With CHGNet 0.3.0 (machine-learned potential), we obtain for the (11-20) face of Au1 Ga1 S1 Te1 (R3m, rhombohedral) (thickness t = 4.3 Å) a surface formation energy of -0.04 J m-2. With DFT-LDA, we obtain for neutral antisite chlorine on the molybdenum sublattice (site 2 of 6) in Cl3 Li2 Mo6 P3 (Pm, monoclinic) (calculated in a cell of 28 atoms) (remark: doubtful) a net magnetic moment of the simulation cell (spin only) of 0.004 μ_B and a maximum site-projected spin moment of 0.001 μ_B. Calculations on the (110) face of ordered Ga0.5Al0.5P (I-42d, tetragonal) (thickness t = 7.7 Å) with r2SCAN+D3(BJ) yield a surface formation energy of 1.12 J m-2. Calculations on C substituting for N (site 4 of 5) in Sc2In2GaN5 (Cm) (1 in 15) with HSE03 yield a calculated widest DOS gap near the Fermi level E_F of 1.605 eV, a calculated HOMO-LUMO gap of 0.628 eV, a net magnetic moment of the simulation cell (spin only) of 0.999 μ_B and a maximum site-projected spin moment of 0.278 μ_B. Calculations on mercury-site thallium (next to 4 Se) in Hg2 Se5 Te1 Zn4 (P3m1, trigonal) (16.7% Tl substitution) with HSE06 hybrid DFT yield a calculated HOMO-LUMO gap of 0.134 eV, a net magnetic moment of the simulation cell (spin only) of 1 μ_B and a maximum site-projected spin moment of 0.178 μ_B. Calculations on silicon-site aluminum in Ru2 Si2 Y1 (I4/mmm, tetragonal) (1 out of 10) with rev-vdW-DF2 yield a density of states N(E) averaged over approximately E_F ± 0.4 eV of 0.509 states/eV per atom. Calculations on Cd1 Mg3 O6 Zn2 (P3m1, trigonal) with MACE-MPA-0 (machine-learned potential) yield a heat of formation of -2.07 eV per atom. Calculations on the (001) face of Cu1 O4 Sr2 (I4/mmm, tetragonal) (thickness t = 18.6 Å) with MACE-MPA-0 (machine-learned potential) yield a surface formation energy of 0.50 J m-2.